First-principles data

Formula & Space group & System & Functional & Cell volume per atom [Å^3/atom] \\
\hline
In4Ga2Te3Se3 & No. 156 & under 2 GPa pressure & rev-vdW-DF2 & 29.2 \\
Hf2Zr2Se7Te & No. 6 & +0.75% [100] uniaxial strain & HSE06+D3 & 26.6 \\
Mg3ZnPb2S4Se2 & No. 1 & - & DFT (PBEsol) & 26.0 \\
SrMg2Hg6 & No. 71 & - & DFT (PBEsol) & 23.8 \\